Computed values

Li₂TlAsS₄ (I-42m) by PET-MAD-S 1.6 (machine-learned potential) → lowest ω_opt(Γ) (< 0 if imaginary) 49.74 1/cm
La3IrPd2Sn3 (P-62m) by PBEsol → lowest ω_opt(Γ) (< 0 if imaginary) 78.83 1/cm
LuTlPo₂ (R-3m) by PET-MAD-S 1.6 (machine-learned potential) → lowest ω_opt(Γ) (< 0 if imaginary) 30.54 1/cm
YAuSi (Pnma) by SevenNet-0 (machine-learned potential) → lowest ω_opt(Γ) (< 0 if imaginary) 44.50 1/cm
TiAu3Zn3 (R-3) by PBEsol → lowest ω_opt(Γ) (< 0 if imaginary) 47.58 1/cm
HfRh6Al5 (Cmmm) by SevenNet-0 (machine-learned potential) → lowest ω_opt(Γ) (< 0 if imaginary) 70.13 1/cm
LaCuIn3 (I4mm) by PBEsol → lowest ω_opt(Γ) (< 0 if imaginary) 50.10 1/cm
ScRhCoSi₂ (I-4m2) by PET-OMat-S (machine-learned potential) → lowest ω_opt(Γ) (< 0 if imaginary) 161.6 1/cm
MgV4AlC2 (P-6m2) by PBEsol → lowest ω_opt(Γ) (< 0 if imaginary) 90.49 1/cm
GeSeTe (P3m1) by LDA → lowest ω_opt(Γ) (< 0 if imaginary) 73.07 1/cm
TaIr₂Cu (I4/mmm) by PBEsol → lowest ω_opt(Γ) (< 0 if imaginary) 136.9 1/cm
La₃FeC₃ (Cmcm) by r2SCAN (remark: doubtful) → lowest ω_opt(Γ) (< 0 if imaginary) 80.02 1/cm